Pd2MnIn (space group P4/mmm) | r2SCAN | plasma frequency ωp 5.70 eV | root-mean-square Fermi velocity 7.41 ×10⁵ m/s | ρ·λ 11.8 ×10⁻¹⁶ Ω m² | minimum plasma energy ħω_p 4.94 eV | maximum plasma energy ħω_p 6.04 eV | ρ × λ (best axis) 10.7 ×10⁻¹⁶ Ω m²
rhombohedral rubidium plutonium titanium oxide (Rb2Pu3TiO12) (space group R-3, No. 148) | r2SCAN+U | size of the spin moment per plutonium atom with spin-orbit interaction included 1.81 μB | net spin magnetisation including spin-orbit coupling 5.74 μB per formula unit
rhombohedral SrMg2Cu2Sn2 intermetallic (space group R-3m, No. 166) | r2SCAN | average imaginary part of the interband relative permittivity (800–2500 nm) 5.6
La3RuAl3Si2 (space group P-62m) | r2SCAN | ρ × λ (worst axis) 31.8 ×10⁻¹⁶ Ω m²
C32H36Al2Cl2CrN2S2 (space group P-1) | r2SCAN+rVV10 | E_f -0.10 eV/atom
rhombohedral C8H2Mn2O6 (space group R-3, No. 148) | HSE06 | theoretical direct gap Eg^dir 2.87 eV
tetragonal yttrium nickel gold germanide (Y2Ni4AuGe3) (space group P-4m2, No. 115) | r2SCAN | 11 component of the elastic stiffness tensor in Voigt notation 184 GPa | 12 component of the elastic stiffness tensor in Voigt notation 80.8 GPa | 13 component of the elastic stiffness tensor in Voigt notation 131 GPa | 33 component of the elastic stiffness tensor in Voigt notation 168 GPa | 44 component of the elastic stiffness tensor in Voigt notation 44.8 GPa | 66 component of the elastic stiffness tensor in Voigt notation 33.1 GPa
monoclinic silver lead selenide (Ag2Pb3Se4) (space group C2/m, No. 12) | r2SCAN+rVV10 | E_f -0.45 eV/atom